DFT results

K<sub>2</sub>ReCl<sub>3</sub>Br<sub>3</sub> (R3m), shear strain of +3% between the [0001] and [1-100] directions / HSE06@PBE / calculated band-gap energy: 2.6 eV